{"formula": "stranskiite (CuZn2(AsO4)2)", "xc": "HSE06", "remark": "the magnetic order is undecided", "magnetic moment [Bohr magnetons per atom]": 0.00}